Simulation summary

At the r²SCAN level, the Mn-Pd compound MnPd8 (I4/mmm) ((110) plane strained biaxially by -1.5%, remaining dimensions unchanged) shows a mean distance to the nearest neighbour of 2.707 Å, a shortest distance from Pd to its first shell of neighbours of 2.700 Å and a longest distance from Pd to its first shell of neighbours of 2.779 Å.